DFT results

We ran PBEsol ΔSCF on r²SCAN+rVV10 geometries on a surface O atom (bonded to H and 2 Ga; level with the adsorbate-free surface's top heavy atom) beside reacted HBr (split into Br (on Ga) and H (on O)) on bare β-Ga<sub>2</sub>O<sub>3</sub> (010) surface (coverage 0.73 × 10¹⁴ cm⁻²) (remark: its lab check passed, but had no case like this; the surface is metastable, as it has a lower form; other products may be lower) and found that its O 1s core ionization energy (relative to the vacuum level of the surface with no adsorbate, calibrated using one experimental peak) is 538.56 eV and its oxygen 1s core-electron binding energy shift (ΔCEBE) from the same level in the substrate is 2.14 eV. We ran r²SCAN ΔSCF on r²SCAN+rVV10 geometries on a surface O atom (bonded to 3 Zr, and to S of the adsorbate; 0.7 Å below the adsorbate-free surface's top heavy atom) beside reacted SOCl2 (split into OS (on O and Zr), HCl (with H from the slab, on Zr) and Cl (on Zr)) on hydroxylated monoclinic ZrO<sub>2</sub>(-111) surface (4.5 bridging OH/nm²) (coverage 0.75 × 10¹⁴ cm⁻²) (remark: its lab check passed, but had no case like this; other products may be lower) and found that its O 1s core ionization energy (relative to the vacuum level of the surface with no adsorbate, calibrated using one experimental peak) is 536.67 eV, its oxygen 1s core-electron binding energy shift (ΔCEBE) from the same level in the substrate is 2.01 eV, its initial-state contribution to the O 1s core-level shift relative to the substrate peak is 1.58 eV and its core-hole screening contribution to the O 1s BE shift relative to the substrate signal is 0.43 eV.